Q: What does HSE12 give for rock-salt AlN (-1% uniaxial strain parallel to [110]) (remark: doubtful)?
A: The mean electron effective mass is 0.39 m_e.

Task: estimate the DFT-HSE06 result for RuAsSe (P21) (remark: doubtful).
Answer: mean electron effective mass 2.11 m_e

Q: What does r²SCAN+rVV10 give for C6H6 (#61) ((010) in-plane biaxial strain of +2.25%) (remark: doubtful)?
A: The mean electron effective mass is 1.70 m_e.

Q: What does HSE06+D3(BJ) give for AlS (#63) (lattice parameters set to GaS values) (remark: doubtful)?
A: The mean electron effective mass is 0.48 m_e.

Q: What does rev-vdW-DF2 give for ScSb3Se4Te2 (#8) (-3% uniaxial strain parallel to [010])?
A: The mean electron effective mass is 0.29 m_e.

Task: estimate the r²SCAN+D3(BJ) result for C34H20F4O2 (#2) (remark: doubtful: the result may have an error that comes from the set-up or the analysis).
Answer: mean electron effective mass 3.07 m_e

Task: estimate the DFT-r2SCAN result for HfGeO4 (#141).
Answer: mean electron effective mass 0.47 m_e

Task: estimate the AM05 result for Li2AgF3 (#164) (at a pressure of 4.5 GPa).
Answer: mean electron effective mass 1.07 m_e

Q: What does DFT-HSE06 give for LiZrIrSn (#216) (remark: doubtful)?
A: The mean electron effective mass is 5.49 m_e.

Q: What does DFT-HSE06 give for LaBi2O4Cl (#123) ((001) in-plane biaxial strain of +0.5%)?
A: The mean electron effective mass is 0.30 m_e.

Task: estimate the SCAN result for Al4B3P3As4 (#160) (+0.75% uniaxial strain parallel to [0001]).
Answer: mean electron effective mass 0.32 m_e

Q: What does vdW-DF-cx give for MoTe2 (P-6m2) (at 2 GPa)?
A: The mean electron effective mass is 0.50 m_e.